{"formula": "Fe2MnTa3", "sg": "P4/mmm, tetragonal", "xc": "DFT-PBE", "magnetocrystalline anisotropy field μ_0H_A (PBE, self-consistent) [T]": 24.0, "hardness parameter κ (PBE, self-consistent)": 7.08, "ideal maximum energy product (BH)_max calculated self-consistently with PBE [kJ/m³]": 11, "net magnetisation μ0M calculated with the PBE functional [T]": 0.24}